Calculated properties

RhSi (P21/c, monoclinic) | r²SCAN | N(E) within ~0.2 eV of EF 0.088 states/eV per atom